rev-vdW-DF2 run on Ru(cod)(CO)3 adsorbed on Ru(0001), cod: 1,5-cyclooctadiene (remark: a ligand is bound by another atom than usual) finished: shortest bond from adsorbate Ru to surface Ru = 2.79 Å, closest C(ads)–Ru(surf) contact = 2.02 Å, closest O(ads)–Ru(surf) contact = 2.19 Å, maximum Ru-C bond length within the adsorbate = 2.25 Å, d_max(C-C) within the adsorbate = 1.54 Å, maximum Ru-O bond length within the adsorbate = 2.33 Å
rev-vdW-DF2 run on CHCHC* dissociation to CCHC* + H* at the (111) surface of nickel (remark: not checked against measurements) finished: ΔE of reaction with adsorbates at infinite separation = 0.14 eV
ωB97M-V without VV10//ωB97X-D3(BJ) run on gaseous InH2(OH), name: dihydrido(hydroxo)indium (remark: not checked against measurements) finished: static isotropic electronic polarizability α_iso = 6.26 Å^3
DFT-LDA run on polar Pca2₁ phase of Hf0.5Zr0.5O2 with 6.25 cat.% Lu and 6.25 cat.% Ta, σ = 0, Hf14Zr14Lu2Ta2O64 SQS (one configuration), homogeneous P reversal through P4_2/nmc (remark: not checked against measurements) finished: transition-state energy for polarization switching, relative to the initial polar state = 52.1 meV per formula unit, E_reversed − E_initial (dopants fixed in place) = -3.0 meV per formula unit, P_sp (half the switching charge along c) = 56.5 μC/cm²
PBEsol with a finer k-mesh on r2SCAN+rVV10 geometries run on wurtzite-type AlN(0001) capacitor with Ni-terminated NiSi2(001) electrodes at zero bias, 8-cation-layer film, CaF2-type NiSi2 strained to the film lattice, abrupt monodomain model (remark: the same calculation in r2SCAN+rVV10 missed its lab check; an electrode reconstructed; includes any change in the interface's bonding) finished: change in electron barrier height on polarisation reversal (pointing away from the electrode minus towards it) = 0.70 eV
ωB97M-V//ωB97X-D3(BJ) run on the gas-phase dissociation WHCl5⁻ → WCl5 + H⁻ (remark: not checked against measurements) finished: D(0 K) = 4.45 eV
r2SCAN+rVV10 run on hydroxylated (-111) surface of monoclinic ZrO2, with 4.5 bridging OH groups per nm², reaction O-H* + MoO2Br2 → O-MoO2Br* + HBr, supercell area of 1.33 nm² (remark: not checked against measurements) finished: reaction energy from the separated reactants to the adsorbed products = -2.24 eV, ΔE, separated reactants → separated products = -1.84 eV, energy required to desorb the gaseous product = 0.40 eV
HSE06 on r2SCAN+rVV10 geometries run on Al-substituted rutile TiO2 (12-f.u. supercell, 4 Al_Ti, 2 oxygen vacancies), one quasi-random cell, stress-free, space group Pm (remark: not checked against measurements) finished: calculated E_gap = 3.7 eV
transition-state theory on ωB97M-V//r2SCAN+rVV10 run on OH- and NH-terminated β-Si3N4(0001) (6.0 OH/nm², 6.0 NH/nm²), reaction N-H* + Hf(NO3)4 → N-Hf(NO3)3* + HNO3, supercell area 1.50 nm², p_gas = 10 Pa (remark: r2SCAN+rVV10 missed its lab check on sticking probabilities; includes a surface proton's move; other bonds change too; the slab has a lower form; with estimated vibrations) finished: common logarithm of the forward reaction rate coefficient (per second, from the adsorbed state) at 250 °C = -12.8
r2SCAN+rVV10 run on Cu adatom (single) on Cu(111), top layer Cu_3Mn in composition (remark: this method missed its lab check on metal adatoms; the added element's arrangement is assumed) finished: energy change on adsorbing an isolated atom on the surface (negative if bound) = -3.342 eV
RPBE on r2SCAN+rVV10 geometries run on one Fe adatom on unsupported graphene with a hexagonal hexavacancy, one whole carbon ring taken out (remark: the same calculation in r2SCAN+rVV10 missed its lab check) finished: E_bind at the most favourable binding site, free-atom reference, positive when bound = 6.14 eV, energy at the most stable site relative to an adatom on the pristine sheet = -6.16 eV
r2SCAN meta-GGA run on amorphous phase of In-Ga-Zn-O with 2:1:1 cation stoichiometry, O atom (bonded to 2 Ga and 2 Zn; 3.10 Å from the defect) at an O vacancy holding two H (charge +2; as one H on metal and a hydroxyl; the missing O was bonded to 2 Ga and 1 Zn; nearest metals Ga at 1.8 Å, Ga at 1.9 Å, Zn at 2.1 Å, Ga at 2.5 Å and Ga at 3.7 Å) (remark: not checked against measurements; a learned potential made the glass; without the cell's charged background, about 0.2 eV higher per unit of positive charge; with the core hole its sign may differ) finished: O 1s BE shift (initial state only) vs. mean O BE of the defect-free film = 0.52 eV, initial-state ΔBE(O 1s) vs. the same atom without the defect = 0.04 eV
r2SCAN meta-GGA run on monoclinic hafnium oxide (P2_1/c, #14), interstitial arsenic diffusion, path: the lowest for long-range travel within one plane, charge -1 (remark: a rival form or path lies close; not checked against measurements) finished: diffusion barrier at -1.5% volume change under isotropic (hydrostatic) strain = 2.082 eV, diffusion barrier at +1.5% volume change under isotropic (hydrostatic) strain = 1.455 eV, hopping barrier for (001) biaxial strain of +2% = 1.677 eV, diffusion barrier under uniaxial [100] loading, strain -1% = 1.904 eV, diffusion barrier under uniaxial [100] loading, strain +1% = 1.661 eV
ωB97M-V without VV10//ωB97X-D3(BJ) run on gaseous BMe2F, name: fluorodimethylborane (remark: not checked against measurements) finished: static isotropic electronic polarizability α_iso = 6.05 Å^3
PBEsol ΔSCF on HSE06 geometries run on (001)Si/Si2N2O structure, O atom (bonded to 2 Si at 1.61 to 1.66 Å with an angle of 132°; 0.1 Å into the Si from the interface) in a stack (remark: atoms' shifts narrowly missed their lab check; one small model of the interface; includes this model's interface dipole) finished: ΔE_B(O 1s) referenced to the average line position inside the a-Si2N2O layer = 0.18 eV, initial-state (IS) term of the O 1s core-level shift (CLS) with the mean line inside the amorphous Si2N2O taken as zero = 0.57 eV, final-state contribution to the O 1s core-level shift relative to the mean line inside the amorphous Si2N2O = -0.39 eV
RPBE//rev-vdW-DF2 run on adsorbed Co(CO) on Si-terminated CoSi2(111) carrying 8.1 pre-adsorbed O per nm², A = 1.12 nm² (remark: the same calculation in rev-vdW-DF2 missed its lab check on clean surfaces; the surface itself rearranges; the layer rearranges into a lower form than its reference; an adsorbed state may be short-lived; the layer has a lower arrangement that the search missed; the search may have missed a lower arrangement of the layer; may include a further rebuilding of the surface) finished: formation energy ΔE_f with respect to solid cobalt and gaseous CH4, H2O and H2 = 1.36 eV, shift in adsorption energy vs. the clean surface (positive if weaker) = 0.71 eV